Calculated properties

hexagonal TaWS$_{2}$Te$_{2}$ (P$\bar{6}$m2, No. 187) by DFT (PBE) → N(E) within ~0.2 eV of E$_{F}$ 0.596 states/eV per atom